1. amorphous InGaZnO_x (In/Ga/Zn molar ratio 1/2/1), O atom (bonded to 2 Ga and 1 Zn; 3.83 Å from the defect) at an O vacancy holding one H (charge -1; as H on metal; the missing O was bonded to 1 In, 1 Ga and 1 Zn; nearest metals In at 2.0 Å, Zn at 2.1 Å, Ga at 2.6 Å, Ga at 3.2 Å and Zn at 3.5 Å): LAK on r2SCAN geometries (remark: such values missed their lab check; a learned potential made the glass; metals trap two of the electrons, and in HSE06 such forms are almost never as stable as charge +1; includes a lasting rearrangement of the glass) ¹⁷O C_Q 5.13 MHz
2. Ni(PF3)2 adsorbed on Ni/Si-terminated NiSi(111): r2SCAN+rVV10//rev-vdW-DF2 (remark: the same calculation in rev-vdW-DF2 missed its lab check) reaction energy to form it from solid nickel and gaseous HF, PH3 and H2 -6.02 eV
3. gas-phase reaction Hf(OMe)4 + H2S → Hf(OMe)3(SH) + MeOH: CCSD(T)//PBE0-D3(BJ) (remark: not checked against measurements; the saddle lies below the separated products; the barrier from the reactants' complex may be much higher) apparent enthalpy barrier of the single step at 298 K, relative to infinitely separated reactants 15.8 kJ mol⁻¹
4. Hf(NMe2)4 adsorbed on hydroxylated monoclinic HfO2(-111), with 2.3 terminal OH and 2.3 bridging OH per nm², coverage 0.76 per nm², intact: r2SCAN+rVV10 (remark: at best metastable, as a reacted form is lower in r2SCAN+rVV10) Bader net charge on the adsorbed molecule or its fragments 0.11 e, adsorption-induced vacuum level shift -0.63 eV
5. low-density a-InGaZnO4 model with ρ = 4.75 g·cm⁻³, O atom (neighbours Ga at 1.86 Å (which has 4 O), Ga at 1.88 Å (4 O), In at 2.16 Å (5 O)), defect-free, quenched sample 2: r2SCAN ΔSCF (remark: not checked against measurements; a learned potential made the glass) oxygen 1s core-level binding energy minus its mean value in the film without defects 0.56 eV
6. ScNiGe in Pnma, r2SCAN structure, axes b < a < c: HSE06 + Boltzmann transport with a constant relaxation time (remark: the same calculation in r2SCAN missed its lab check on Hall coefficients for a constant mean free path; so anisotropic that a polycrystal's value can lie far from the mean) ordinary Hall effect (OHE) coefficient in a weak a-axis magnetic field at 295 K (negative for electrons) 5.71 ×10⁻¹⁰ m³/C, weak-field ordinary Hall coefficient at 295 K with the magnetic field along the b axis 1.46 ×10⁻¹⁰ m³/C, low-field ordinary Hall coefficient R_H at 295 K for B ∥ c 1.84 ×10⁻¹⁰ m³/C, directionally averaged low-field Hall coefficient R_0 at T = 295 K 3.00 ×10⁻¹⁰ m³/C
7. gaseous BCl2(O2CH), name: dichloro(formato)borane: ωB97M-V//ωB97X-D3(BJ) ΔE_relax (cation, neutral geometry → cation geometry) -0.96 eV
8. SiO2(101) surface (α-cristobalite) bearing 4.9 OH/nm² as single silanols, reaction O-HfI3* + H2O → O-HfI2(OH)* + HI (co-reactant's ligand exchange; following O-H* + HfI4 → O-HfI3* + HI; the grafted Hf is bonded to one O and one OH of the surface), 1.63 nm² cell: transition-state theory on HSE06-D3(BJ)//r2SCAN+rVV10 (remark: r2SCAN+rVV10 missed its lab check on barriers; the products lie above the transition state) log10 of the gas-surface reaction rate in s⁻¹ per free site at a reactant gas pressure of 1 Torr and 300 °C 3.5, log10 of the gas-surface reaction rate in s⁻¹ per free site at a reactant gas pressure of 1 Torr and 400 °C 3.4, log k (base 10, s⁻¹) referenced to the adsorbed state, T = 100 °C 0.2, log k (base 10, s⁻¹) referenced to the adsorbed state, T = 200 °C 3.0, log k (base 10, s⁻¹) referenced to the adsorbed state, T = 300 °C 4.8, log k (base 10, s⁻¹) referenced to the adsorbed state, T = 400 °C 6.0
9. diamond cubic Si in Fd-3m, Ca on Si's site: HSE06 (remark: a charge may not be stable) minimum stable charge state -2 e
10. β-Si3N4(0001) (NH2: 6.0 nm⁻², NH: 6.0 nm⁻²), etch step (*N)2SiF2 + HF(g) + iPrOH(g) → (*N)SiF3 + *NH + CH3(CH(CH3)(OH))(g) (HF breaking the Si-N back bond, with iPrOH as the proton's relay; once the site has reacted with 1 HF; the site also has a dative bond to *NH2), 1.50 nm² cell: rev-vdW-DF2//r2SCAN+rVV10 (remark: not checked against measurements) reaction energy ΔE_r (free reactants → free products) -0.51 eV, energy of the adsorbed products relative to the separated reactants -1.03 eV
11. SiHI2(ads) → SiI2(ads) + H(ads) on Si-terminated TaSi2(10-12): rev-vdW-DF2 (remark: this method missed its lab check) transition-state energy relative to the adsorbed reactant 0.24 eV
12. the aqueous oxidation of the Si-H bond of Si(GeH3)2(SiH3)-H (a cluster model of SiGe) by peracetic acid, 3 further explicit waters, etchant at 1 mol/L, one-step oxidation: ωB97M-V/C-PCM//B3LYP-D4 (remark: this method missed its lab check; B3LYP-D4 and ωB97M-V disagree, so the saddle may be misplaced; probably too high, as this functional overestimates saddles with a long O-O bond) activation free energy at 25 °C (largest rise from the reactants or any earlier minimum) 157.2 kJ mol⁻¹, log10(k_Eyring/s⁻¹) per bond at 25 °C with 1 mol/L etchant -14.7